Simulation summary

Task: estimate the HSE06 defect energies in mass-action equilibrium result for CuAlO2, doped with 10^20.6 cm⁻³ Mg, grown at 1070 °C with anion share 0.7 and copper share 1 and 10^0 bar of hydrogen, annealed at 600 °C (remark: hydrogen from H2 or its compound with the anion, whichever gives it the lower chemical potential; in holes, at the solubility limit).
Answer: log10 of the doping limit per cm³ 17.87

Task: estimate the r2SCAN+rVV10 result for a (111) slab of BaPb3 [Pm-3m, #221].
Answer: surface energy 0.49 J/m2